formula & space group & system & method & remark & result \\
\hline
Ga-site-doped InGaZnO$_4$ (R3m, Sb/(Sb + Ga) = 6.25 at.%, N_Sb = 7.7×10²⁰ cm⁻³) & - & crystal with Ga and Zn in separate layers, periodic array of neutral dopants, at the undoped r2SCAN lattice, site symmetry 3m, no spin-orbit coupling & r2SCAN & not checked against measurements & calculated band gap of the undoped host 1.746 eV \\
4H-SiC & P63mc & Sc on Si's site next to Sc on Si's site, on the quasi-cubic site of Si and the quasi-cubic site of Si, net spin 1 μB at charge -1 and 0 μB at charge -2 & DD-r2SCAN & the pair isn't bound at some charges; such values missed their lab check & vertical emission energy if radiative (electron capture at charge -1) 2.02 eV; vertical photoionization energy (electron release from charge -2) 2.76 eV; vertical emission energy if radiative (hole capture at charge -2) 0.75 eV; vertical photoionization energy (hole release from charge -1) 1.49 eV \\
clean m-HfO$_2$(001) & - & O atom (in HO2; bonded to O, and to Hf of the surface) of reacted H2O2 (split into HO2 (on Hf) and H (on O)), coverage 0.95 per nm² & r2SCAN ΔSCF on r2SCAN+rVV10 geometries & not checked against measurements; the surface is metastable, as it has a lower form; other products may be lower; less sure, as electrons probably drifted into a level that the hole pulls down & core-level O 1s binding-energy shift (relative to O bonded to H and O in gaseous H2O2) -2.91 eV; final-state (screening) part of the O 1s shift (relative to O bonded to H and O in gaseous H2O2) -3.05 eV \\
EtOH adsorbed on α-quartz SiO2(0001) with 9.7 F per nm² & - & coverage 0.70 per nm², intact & ωB97M-V//r2SCAN+rVV10 & not checked against measurements & adsorption energy (negative if bound) -0.51 eV \\